half-Heusler MgPtSb (F-43m) by r²SCAN+rVV10 → bulk modulus 109 GPa
Mn31TcN32 (I4/mmm) by r2SCAN → energy of formation -0.56 eV/atom
Ba<sub>11</sub>Sr<sub>4</sub>PdO<sub>16</sub>(112) (I4/mmm) by PBEsol (remark: perhaps lowered by a distortion) → surface energy 0.55 J/m2
paolovite (Pd<sub>2</sub>Sn), (100) face by the study of adsorption in HSE06+D4 (starting from r²SCAN's structures) → adsorption energy of H by HSE06+D4 -0.10 eV, adsorption energy of CO by HSE06+D4 -1.28 eV, adsorption energy of H less that of CO by HSE06+D4 1.18 eV
β-TaON (P2<sub>1</sub>/c) by HSE06, of the electrons alone, at long wavelengths → refractive index 2.672, birefringence 0.245
Th<sub>3</sub>Ni<sub>3</sub>Ge<sub>4</sub>(110) (I-43d), ISPIN = 1 by r2SCAN → work function 3.74 eV
Y<sub>7</sub>Al<sub>24</sub>CrO<sub>48</sub> (C2) by r2SCAN → shear modulus 88 GPa, Young's modulus 226 GPa
Bi<sub>7</sub>Al<sub>16</sub>AsSe<sub>32</sub> (I4) by HSEsol → computed band gap 2.83 eV
CH2 (Pnma), (101) surface by the study of adsorption in HSE06+D4 (starting from r²SCAN+rVV10's structures) → adsorption energy of CO by HSE06+D4 -0.09 eV
SbAsS<sub>3</sub> (Pnma) by r²SCAN+rVV10 → density 4.10 g/cm³, energy above competing phases 51 meV/atom, cohesive energy 3.21 eV/atom; vs expt.: SbAsS3 (getchellite, P21/c): density = 4.01 g/cm³ (X-ray density from cell)
ScVGe (I4/mmm) by PBEsol → bulk modulus 120 GPa
NaCaRh<sub>4</sub>Ge<sub>4</sub>(001) (P4/mmm) by r2SCAN → work function 2.59 eV